{"compound": "IrGaSi", "space_group": "#64", "method": "DFT (r2SCAN)", "cell volume per atom [A^3/atom]": 15.0}
{"compound": "BeSiP2", "space_group": "#21", "system": "temperature: 300", "method": "DFT (r2SCAN)", "lattice thermal conductivity along the c axis at 300 K (BTE, r2SCAN) [W m-1 K-1]": 119.28}
{"compound": "Ba2InUS6", "space_group": "#14", "method": "r2SCANh", "calculated smallest valence-to-conduction band separation at the same k-point [eV]": 2.18, "mass density [g/cm3]": 5.17, "signed distance to the hull of all other phases (positive above) [meV atom⁻¹]": 12}
{"compound": "CaAlSiO3N", "space_group": "#62", "method": "DFT (r2SCAN)", "calculated smallest valence-to-conduction band separation at the same k-point [eV]": 4.45}
{"compound": "K3Pb5ThF17", "space_group": "P1", "method": "DFT (r2SCAN)", "calculated band gap [eV]": 4.64}
{"compound": "InAlSb2", "space_group": "I-42d", "system": "(101) surface", "method": "r2SCAN+rVV10", "surface energy γ [J m-2]": 0.75}
{"compound": "BaAg2GeTe4", "space_group": "#23", "method": "r2SCAN+rVV10", "net magnetization [μB per atom]": 0.00}
{"compound": "MgSnAsP", "space_group": "#160", "method": "DFT (r2SCAN)", "mass density [g/cm3]": 4.94, "signed distance to the hull of all other phases (positive above) [meV atom⁻¹]": 188, "cohesive energy E_c [eV/atom]": 3.03, "total DOS at the Fermi energy [per eV per atom]": 0.40}
{"compound": "CaB6", "space_group": "#221", "method": "PBEsol with spin-orbit coupling", "signed inversion gap at the PBEsol level (positive if normal, negative if inverted) [eV]": -0.22}
{"compound": "NaAl4W3Re4O27", "space_group": "#26", "system": "(110) surface", "method": "DFT (r2SCAN)", "surface energy γ [J m-2]": 1.12}
{"compound": "Cs4Sc2S5", "space_group": "#2", "method": "hybrid DFT (HSE06)", "calculated band gap [eV]": 3.40}
{"compound": "Zn2BeSe3", "space_group": "Imm2", "method": "hybrid DFT (HSE06)", "calculated smallest valence-to-conduction band separation at the same k-point [eV]": 3.16}